[r²SCAN+rVV10] WNbS3Te (P3m1), neutral S vacancy (site 2 of 3), 24-atom cell (remark: doubtful): density of states within about 0.4 eV of the Fermi level = 0.542 states/eV per atom
[r²SCAN] L10 PdPt (P4/mmm), (110) surface, 13.6 Å film: calculated band gap = 0.0 eV
[GGA-PBE] ordered Hf0.5Zr0.5Au2 (C2/m), (100) face, t_film = 17.4 Å: density of states within about 0.2 eV of the Fermi level = 0.801 states/eV per atom
[revPBE] MgAg (Pm-3m), (110) face, t_film = 6.9 Å: surface energy = 0.8 J/m2
[GGA-PBE] ordered In0.25Ga0.5Al0.25As (R3m), Sb_As defect (next to 4 Ga), substitution level 1/16: substitution energy = 0.5 eV
[PBE0@PBE] lonsdaleite (C), (10-11) face, H-terminated 8.7 Å slab: calculated smallest direct gap = 3.801 eV [measured: bulk C (diamond, Fd-3m): smallest direct gap 7.3 eV]
[GGA-PBEsol] Nb6AsP5 (Imm2): formation energy = -1.0 eV/atom
[RPBE] NaMoO2 (R-3m), (11-20) face, t_film = 5.6 Å: electron affinity = 1.5 eV
[GGA-PBEsol] In2AlSb2As (P3m1), (11-20) face, t_film = 6.6 Å: ionization potential = 4.9 eV
[GGA-PBE] TaCo3Al2 (Pmma): density of states within about 0.4 eV of the Fermi level = 0.566 states/eV per atom, spin polarisation near the Fermi level = 24.91 %, largest spin moment on one atom = 0.700 μB
[rigid-ion Morse (force field)] Al2O3 (R3m), (11-20) face, t_film = 7.5 Å: surface energy = 2.5 J/m2 [measured: Al2O3 (phase not stated): mean surface energy 0.905 J/m² (polycrystal)]
[PBE+D3(BJ)] rutile GeO2 (P42/mnm), B_Ge defect, substitution level 1/8 (remark: doubtful: the moment doesn't fit the electron count, so bands are partly filled on this k-mesh): calculated widest gap near the Fermi level = 1.889 eV, calculated gap between filled and empty levels = 0.000 eV [measured: undoped GeO2 (rutile, P42/mnm): band gap 4.68 eV]
[GGA-PBEsol] IrCuGe2 (Pnnm), (010) face, t_film = 6.6 Å: mean distance to the nearest neighbour = 2.419 Å, distance between the film's outermost nuclei = 4.968 Å, shortest distance between two atoms = 2.405 Å
[GGA-PBE] IrRuNi2Cu4Al8 (Immm): mean distance from Ir to its 14 nearest neighbours = 2.751 Å
[rigid-ion Morse (force field)] ordered Si0.75Ge0.25O2 (C2): volume = 15 Å³/atom
[GGA-PBEsol] ZrGeSi (C2/c): volume = 17 Å³/atom
[PET-OMat-S (machine-learned potential)] IrCoGeSi (P21): bulk modulus = 141 GPa
[RPBE] ScAlO3 (C2/m) (remark: doubtful): electron effective mass = 1.50 m_e
[MACE-MPA-0 (machine-learned potential)] Pb3STe2 (I4/mmm): lowest optical phonon at the zone centre (negative if imaginary) = -83.22 cm⁻¹
[HSE06+D3(BJ)] ordered Mg0.25Zn0.75S0.5Se0.5 (P3m1), Cd_Zn defect (next to 4 Se), substitution level 1/12: calculated widest gap near the Fermi level = 2.557 eV, calculated gap between filled and empty levels = 2.557 eV
[WC] Si3C (P-4m2): density of states within about 0.4 eV of the Fermi level = 0.126 states/eV per atom
[HSE06@PBE] LiAgCl2 (P4/mmm), (110) face, t_film = 8.0 Å: calculated smallest direct gap = 4.824 eV
[GGA-PBE] ordered W0.75Mo0.25Te1.75Se0.25 (Pm): density of states within about 0.4 eV of the Fermi level = 0.308 states/eV per atom
[GGA-PBEsol] Pt2GeSi (Pmn21), (100) surface, 7.3 Å film: mean distance to the nearest neighbour = 2.400 Å, distance between the film's outermost nuclei = 5.832 Å, shortest distance between two atoms = 2.338 Å
[GGA-PBE] InBi (P4/nmm), (100) surface, 9.8 Å film (remark: doubtful): density of states within about 0.2 eV of the Fermi level = 0.394 states/eV per atom
[HSE] B1 PbTe, (001) face, t_film = 9.7 Å: electron affinity = 3.5 eV [measured: PbTe (Fm-3m): electron affinity 4.6 eV]
[GGA-PBEsol] ScNbGa2Sb2 (Amm2), (010) surface, 5.9 Å film (remark: doubtful): density of states within about 0.2 eV of the Fermi level = 0.640 states/eV per atom
[PET-OMat-S (machine-learned potential)] NbVN2 (P-6m2), (11-20) face, t_film = 4.3 Å: surface energy = 2.1 J/m2
[MACE-MPA-0 (machine-learned potential)] ordered Si2.5Ge0.5N4 (Pm), neutral V_Si defect (site 1 of 5), 28-atom supercell, referenced to the pure elements: formation energy = 11.5 eV
[HSE] SnSiO4 (C2221): calculated widest gap near the Fermi level = 4.734 eV, calculated gap between filled and empty levels = 4.734 eV
[GGA-PBEsol] Cd3SSe2 (P-3m1), (10-10) surface, 3.4 Å film: electron affinity = 4.6 eV
[GGA-PBEsol] TiAl2 (Cmcm), (001) face, t_film = 5.6 Å: surface energy = 1.9 J/m2